Simulation summary

r2SCAN+rVV10 predicts that Ca(SeH)I [P63mc] has a hole effective mass in the ab plane of 1.3 m₀ and a hole mass parallel to the c-axis of 2.6 m₀.
r2SCAN+rVV10 predicts that C10H14Cl4 [P21] has a hole mass along the a-axis of 15 m₀ and a hole effective mass along [010] of 45 m₀.
r2SCAN+rVV10 predicts that triclinic C14H14O5 [P-1] has a hole eff. mass (7° from [110]) of 2.1 m₀ and a hole eff. mass (11° from [1−10]) of 16 m₀.
r²SCAN gives alpha-CrHgO4 a m* of holes at 4° from the a-axis of 0.97 m₀, a hole effective mass along [010] of 2.1 m₀ and an effective mass of holes at 4° to the ab-plane normal of 17 m₀.
r²SCAN gives orthorhombic Al2GeO4 [Ama2] a hole mass parallel to the c-axis of 2.1 m₀, a hole effective mass along [010] of 4.3 m₀ and a hole mass along the a-axis of 6.6 m₀.
r2SCAN+rVV10 predicts that monoclinic C2H5N4Cl [P21] has a hole eff. mass (9° from [10−1]) of 4.7 m₀, a hole effective mass along [010] of 11 m₀ and a hole effective mass at 24° from the normal to the bc plane of 19 m₀.
r2SCAN+rVV10 predicts that rhombohedral SnSb6Te10 [R-3m] has a hole effective mass in the ab plane of 0.090 m₀ and a hole mass parallel to the c-axis of 0.27 m₀.
r2SCAN+rVV10 gives monoclinic ZnCdTe2 [Cm] a hole effective mass along [010] of 0.43 m₀, a hole band mass in a direction inclined at 23° to [001] of 0.90 m₀ and a hole effective mass at 23° from the normal to the bc plane of 1.1 m₀.
r²SCAN predicts that orthorhombic Cr3Tl2O12 [Pbcn] has a hole effective mass along [010] of 5.7 m₀, a hole mass parallel to the c-axis of 6.0 m₀ and a hole mass along the a-axis of 12 m₀.
r2SCAN+rVV10 gives monoclinic Hf2MgK2Se6 [C2/m] a hole effective mass along [010] of 0.41 m₀, a hole mass along the a-axis of 0.45 m₀ and an out-of-plane hole effective mass (⊥ ab) of 12 m₀.
r²SCAN gives monoclinic AlGaBaO4 [C2] a m* of holes at 17° from the a-axis of 1.9 m₀, an effective mass of holes at 17° to the ab-plane normal of 3.9 m₀ and a hole effective mass along [010] of 11 m₀.
r2SCAN+rVV10 predicts that rhombohedral ZnTe [R-3m] has a hole effective mass in the ab plane of 0.95 m₀ and a hole mass parallel to the c-axis of 0.28 m₀. Experimentally, ZnTe (phase not stated) has a hole mass of 0.6 m_e (directional geometric average mass).
r²SCAN predicts that TlAl(CO3)2 [R-3] has a hole effective mass in the ab plane of 2.1 m₀ and a hole mass parallel to the c-axis of 1.9 m₀.
r2SCAN+U predicts that orthorhombic AgFeSe2O6 [Pna21] has a hole effective mass along [010] of 2.9 m₀, a hole mass along the a-axis of 4.2 m₀ and a hole mass parallel to the c-axis of 5.7 m₀.
r2SCAN+rVV10 predicts that monoclinic VKRbSeS2 [C2/m] has a hole effective mass along [010] of 1.4 m₀ and a hole band mass in a direction inclined at 3° to [001] of 35 m₀.
r²SCAN predicts that Ce2AcCuN4 [Cmcm] has a hole mass parallel to the c-axis of 1.7 m₀, a hole mass along the a-axis of 2.5 m₀ and a hole effective mass along [010] of 14 m₀.
r²SCAN predicts that orthorhombic GaDy4SbS9 [Aea2] has a hole mass along the a-axis of 1.6 m₀, a hole effective mass along [010] of 2.5 m₀ and a hole mass parallel to the c-axis of 6.0 m₀.
r2SCAN+U+rVV10 predicts that monoclinic Mn2NaKCl6 [C2/c] has a m* of holes at 19° from the a-axis of 10 m₀, a hole effective mass along [010] of 26 m₀ and an effective mass of holes at 19° to the ab-plane normal of 33 m₀.
r²SCAN gives monoclinic KOH·H2O [P21/c] a hole mass parallel to the c-axis of 3.5 m₀, a hole effective mass along [010] of 5.0 m₀ and an effective hole mass m_h along the reciprocal axis a* of 37 m₀.
r²SCAN gives rhombohedral Be3ErP3 [R-3] a hole effective mass in the ab plane of 0.29 m₀ and a hole mass parallel to the c-axis of 0.52 m₀.
r2SCAN+U predicts that tetragonal VZnMg14O16 [P4/mmm] has a hole mass parallel to the c-axis of 31 m₀.
r²SCAN gives orthorhombic AuPtRb2O4 [Amm2] a hole mass along the a-axis of 12 m₀ and a hole effective mass along [010] of 28 m₀.
r2SCAN+U+rVV10 predicts that monoclinic Fe2O7C2 [C2/c] has a hole band mass in a direction inclined at 3° to [001] of 3.0 m₀, a hole effective mass along [010] of 13 m₀ and a hole effective mass at 3° from the normal to the bc plane of 26 m₀.
r2SCAN+rVV10 gives Ag2BeSiTe4 [I-4] a hole effective mass in the ab plane of 0.54 m₀ and a hole mass parallel to the c-axis of 0.31 m₀.